According to r2SCAN+rVV10, Bi₂Pd₄Ba₃ in C2/m, #12 has an enthalpy of formation of -0.7 eV/atom.

At the r²SCAN level, ZrNi2Au in I-4m2 shows an average atomic basin volume of zirconium from Bader analysis of 12.4 Å^3, an average atomic basin volume of nickel from Bader analysis of 13.2 Å^3 and an average atomic basin volume of gold from Bader analysis of 19.7 Å^3.

At the r2SCAN+rVV10 level, Ca3GaP in Pnma shows a resistivity × MFP, worst axis of 553 ×10⁻¹⁶ Ω m².

According to r²SCAN, Pd7In2Ga2 in P-1 has an enthalpy of formation of -0.6 eV/atom.